* cubic AlRu (Pm-3m, no. 221), niobium replacing ruthenium at the fault corresponding to the peak of the [001](110) GSFE curve: r²SCAN (remark: this method probably overstates the magnetism) magnetic moment of Nb (on the site nearest the fault plane) 0.49 μB, magnetic moment of Nb (far from the fault) 0.00 μB